DFT results

- cubic CrRuIrGa(110) surface in F-43m, 6.3 Å slab: LDA (remark: not the ground state) work function 4.9 eV
- trigonal CoSi4 in P3121, Ir substituting for Co (Ir_Co), on 1 of 6 sublattice sites: r2SCAN density of states within about 0.4 eV of the Fermi level 0.207 states/eV per atom